amorphous indium zinc oxide with an atomic In:Zn ratio of 1:2, mean spectrum of 8 random O atoms, pristine, quenched model 4, 1 eV broadening, energies calibrated against the measured ZnO peak; LAK with a full core hole on r2SCAN geometries (remark: not checked against measurements; a learned potential made the glass); σ$_{peak}$ of the O K-edge absorption (single peak): 0.94 Mb